Calculated properties

We ran DFT (LDA) on Y3GaAl2N6 [P3m1] and found that its V/N is 13.9 Å3/atom. When chalcopyrite magnesium silicon nitride [I4̄2d, No. 122] is calculated with G0W0+BSE, the n_BSE(589 nm) is 2.123. We ran DFT (PBEsol) on ordered Sr₀.₅Ca₁.₅Zn [P4/mmm, No. 123] and found that its B_0 is 24 GPa. When VSeBr [P2₁/m, No. 11] is calculated with r2SCAN+D3(BJ)+SOC, the net magnetic moment μ is 0.67 μB/atom.